Simulation summary

Calculations on a bilayer of GaSe-type GaInTe2 (Te-Ga-In-Te from the bottom) on GaSe-type GaInTe2 (Te-In-Ga-Te from the bottom) in AbbA BaaB stacking (stacking listed bottom to top, anions in uppercase) with rev-vdW-DF2 (remark: not checked against measurements) yield a frequency of the shearing vibration between rigid layers of 11.4 1/cm and an interlayer breathing mode frequency in the rigid-layer approximation of 21.0 1/cm.
With rev-vdW-DF2, we obtain for the AbbA CbbC-stacked GaSe-type In₂SeTe bilayer, upper layer Se-In-In-Te and lower layer Te-In-In-Se from the bottom (stacking listed bottom to top, anions in uppercase) (remark: not checked against measurements) a frequency of the shearing vibration between rigid layers of 16.0 1/cm and an interlayer breathing mode frequency in the rigid-layer approximation of 21.4 1/cm.
With optB86b-vdW, we obtain for an antiparallel-stacked AlTe bilayer (GaSe structure) in AbbA/BaaB stacking (stacking listed bottom to top, anions in uppercase) (remark: not checked against measurements) a frequency of the shearing vibration between rigid layers of 13.0 1/cm and an interlayer breathing mode frequency in the rigid-layer approximation of 25.0 1/cm.
With rev-vdW-DF2, we obtain for an antiparallel bilayer of GaSe-type GaTe in AbbA CbbC stacking (sites lettered from the bottom, anions in capitals) (remark: not checked against measurements) a frequency of the shearing vibration between rigid layers of 13.5 1/cm and an interlayer breathing mode frequency in the rigid-layer approximation of 20.1 1/cm.